Within DFT-PBEsol, Cu2AgI4 (P-42m) is found to have a density of states within about 0.4 eV of the Fermi energy of 0.710 states/eV per atom.
Within hybrid DFT (HSE06), FePd7 (I4/mmm) is found to have a density of states within about 0.4 eV of the Fermi energy of 0.477 states/eV per atom, a spin polarization ratio near the Fermi energy of -54.25 % and a largest single-site spin moment (m_max) of 3.828 μ_B.
Within DFT (r2SCAN), a neutral Pt vacancy (next to 4 Pd and 8 Pt) in Pt6PdSn (P4/mmm) (32-atom cell) is found to have a density of states within about 0.4 eV of the Fermi energy of 0.965 states/eV per atom.
Nb3Ti3Hf2C4 (P3m1) was studied in hybrid DFT (HSE06), where its density of states within about 0.4 eV of the Fermi energy equals 0.513 states/eV per atom.
CuCr2N (Pmmn) was studied in hybrid DFT (HSE06) (remark: doubtful: the average over energy may be far from the value at the Fermi level itself, and can even change the other way), where its density of states within about 0.4 eV of the Fermi energy equals 0.544 states/eV per atom.
Within r2SCAN+SOC, neutral hafnium on the zinc site (site 2 of 2) in Zn3CuHf4 (P4/mmm) (32-atom host supercell) is found to have a density of states within about 0.4 eV of the Fermi energy of 0.785 states/eV per atom.
Neutral zirconium on the rhodium site in CuRhZrSi2 (I-4m2) (25-atom host supercell) was studied in SCAN, where its density of states within about 0.4 eV of the Fermi energy equals 0.436 states/eV per atom.
Within HSE12+SOC, a neutral H interstitial in Ca2Ir2GaSi (P4mm) (24-atom cell) is found to have a density of states within about 0.4 eV of the Fermi energy of 0.249 states/eV per atom.
Within DFT-PBEsol, a neutral carbon vacancy in Mn2Sc2CSi2 (I4/mmm) (35-atom host supercell) is found to have a density of states within about 0.4 eV of the Fermi energy of 0.775 states/eV per atom, a spin polarization ratio near the Fermi energy of -0.07 %, a total spin magnetic moment of the cell of 4.617 μ_B and a largest single-site spin moment (m_max) of 0.609 μ_B.
A neutral Mg vacancy (8-fold site) in Sr4Mg3Al (P4/mmm) (32-atom cell) was studied in r2SCAN+SOC, where its density of states within about 0.4 eV of the Fermi energy equals 0.736 states/eV per atom.
Cu4AuZr (F-43m) was studied in AM05, where its density of states within about 0.4 eV of the Fermi energy equals 0.444 states/eV per atom.
Within DFT (r2SCAN), platinum on the nickel site in marcasite-type NiSe2 (Pnnm) (1 out of 8) is found to have a density of states within about 0.4 eV of the Fermi energy of 0.641 states/eV per atom.
Within HISS, bismuth on the scandium site in Sc2AsSe (P63/mmc) (25% Bi-doped) is found to have a density of states within about 0.4 eV of the Fermi energy of 0.289 states/eV per atom.
Within DFT-PBEsol, bismuth on the selenium site in SnSe (I4/mmm) (1 out of 18) is found to have a density of states within about 0.4 eV of the Fermi energy of 0.261 states/eV per atom.
Au2Pd2V (I4/mmm) was studied in DFT-PBEsol, where its density of states within about 0.4 eV of the Fermi energy equals 0.777 states/eV per atom.
Al4ZrHf (F-43m) was studied in rMGGAC, where its density of states within about 0.4 eV of the Fermi energy equals 0.325 states/eV per atom.